* diffusion of the O interstitial or interstitialcy along the (10-11) twin boundary in WC-type TaN: RPBE (remark: not checked against measurements) ΔE_seg (reference: same defect in bulk TaN, negative = segregation favored) -2.91 eV